Simulation summary

Q: What does DFT (r2SCAN) give for Zr2CaO2 (R-3m)?
A: The magnetization M is 0.00 μB/atom.

Q: What does band alignment (HSE06, as a correction to r2SCAN+rVV10) give for the (0001) surface of Ga2Al2Ge4TeSe3 (R3m) (against: TiO2) (remark: from the mean of two unlike faces)?
A: The CBO with respect to rutile TiO2 (HSE06, lowest-energy surface) is 1.08 eV, the energy barrier for hole transfer from rutile-phase TiO2 calculated with HSE06 is -3.29 eV and the HSE06 minimum band offset relative to rutile TiO2 is -3.29 eV.

Task: estimate the r2SCAN+rVV10 result for KSnCl3 (P212121).
Answer: theoretical density 3.09 g/cm3, decomposition energy ΔEd (compound minus competing phases) -3 meV/atom and E_coh 3.34 eV per atom

Task: estimate the hybrid DFT (HSE06) result for ThZrO4 (P2/c).
Answer: calculated min. direct gap 6.11 eV

Task: estimate the hybrid DFT (HSE06) result for CaMg3Si4O12 (P2/c).
Answer: calculated band gap Eg 6.74 eV

Task: estimate the r2SCAN+rVV10 result for Nb2PdS6 (C2/m).
Answer: incompressibility 43 GPa

Q: What does DFT (r2SCAN) give for Ni9Pt (P4/mmm)?
A: The mean atomic volume is 11.1 A^3/atom.

Q: What does the study of adsorption in HSE06 (starting from r2SCAN+rVV10's structures) give for the (10-110) HfCa4P2Se3 surface (R-3m) (slab: large)?
A: The ΔE_ads(CO) at the HSE06 level is -0.66 eV.

Task: estimate the DFT (r2SCAN) result for Hf3N4 (Cmcm).
Answer: elastic shear modulus 137 GPa and elastic modulus 347 GPa

Q: What does r2SCAN+rVV10 give for a neutral Ag vacancy in Ba4Ag2As2SeS (P-3m1)?
A: The change in net magnetic moment per vacancy is 0.00 μB.

Task: estimate the r2SCAN+U result for UMnBa2O6 (I4/m).
Answer: formation enthalpy -3.12 eV per atom

Q: What does DFT (r2SCAN) give for Cu4Mg7GaAl4Se16 (P-4)?
A: The formation enthalpy is -1.01 eV per atom.

Task: estimate the DFT (r2SCAN) result for LaCu4P3 (P4/nmm).
Answer: formation enthalpy -0.56 eV per atom

Q: What does DFT (r2SCAN) give for the (1 1 1) V2Ca3O8 surface (Fddd) (remark: perhaps lowered by a distortion)?
A: The surface energy γ is 0.99 J m⁻².

Q: What does r2SCAN+rVV10 give for Rb5C6 (C2221)?
A: The formation enthalpy is 0.00 eV per atom.

Q: What does DFT (r2SCAN) give for PbGe7O16 (P1)?
A: The formation enthalpy is -1.60 eV per atom.

Task: estimate the r2SCAN+U result for La2NiO3F2 (C2/c).
Answer: formation enthalpy -3.37 eV per atom

Task: estimate the DFT (r2SCAN) result for Nb2TiB6 (P6/mmm).
Answer: incompressibility 286 GPa

Q: What does DFT (r2SCAN) give for Pd3K2Se4 (Fmmm)?
A: The elastic shear modulus is 8 GPa and the elastic modulus is 22 GPa.

Q: What does DFT (r2SCAN) give for the (0 0 1) SnHgCu2Se3S surface (Cm)?
A: The surface energy γ is 0.29 J m⁻².

Task: estimate the DFT (r2SCAN) result for CuNa3GeSi3 (Pmn21).
Answer: mean atomic volume 21.2 A^3/atom

Q: What does DFT (r2SCAN) give for Ta3Sn3In4S20 (P1)?
A: The formation enthalpy is -0.68 eV per atom.

Task: estimate the DFT (r2SCAN) result for the (21-30) Al3RuLu2 surface (P63/mmc).
Answer: WF 3.70 eV

Q: What does DFT (r2SCAN) give for the (2 1 2) SnNi2Zr2 surface (P42/mnm) (spin polarisation off)?
A: The WF is 4.02 eV.

Q: What does r2SCAN+rVV10 give for the (0 0 1) Ga2AuCsS4 surface (P2/m)?
A: The ionisation energy is 4.66 eV.

Q: What does hybrid DFT (HSE06) give for Sc2Ge3Br12 (P-3)?
A: The calculated min. direct gap is 3.06 eV and the calculated electronic band gap Eg with SOC included is 2.85 eV.

Q: What does r2SCAN+rVV10 give for Ga7Se10 (C2)?
A: The mean atomic volume is 26.2 A^3/atom.

Task: estimate the DFT (r2SCAN) result for Zr2Al3Nd12N12 (P-3m1).
Answer: formation enthalpy -1.41 eV per atom

Q: What does r2SCAN+rVV10 give for the (0 0 1) KHTe2O6F2 surface (P1) (remark: may be polar)?
A: The surface energy γ is 0.92 J m⁻².

Q: What does hybrid DFT (HSE06) give for HgTe4 (P3121)?
A: The calculated band gap Eg is 1.17 eV.

Q: What does DFT (r2SCAN) give for the (2 1 0) IrOs4Ta2GeB2 surface (P4/mbm)?
A: The surface energy γ is 2.90 J m⁻².

Q: What does r2SCAN+rVV10 give for BeHgO2 (I-42d)?
A: The formation enthalpy is -1.60 eV per atom.